## Cs<sub>2</sub>Cd<sub>2</sub>Te<sub>2</sub>S in C2/m, No. 12
r2SCAN+rVV10 results
E<sub>f</sub>: -1.01 eV per atom

## La<sub>3</sub>Cr<sub>2</sub>CmV<sub>2</sub>O<sub>12</sub> in Pmm2, No. 25
r2SCAN+U results
net magnetisation: 0.00 μB per formula unit

## LaY<sub>4</sub>Pd<sub>5</sub> in P4/mmm, No. 123
r2SCAN results
volume-normalized absorption cross section of a small nanosphere in water (400–700 nm): 29 μm²/μm³
volume-normalized absorption cross section of a small nanosphere in water (700–1350 nm): 8.3 μm²/μm³

## CaZnPBr in R-3m, No. 166
HSE06 results
calculated VBM–CBM gap: 2.15 eV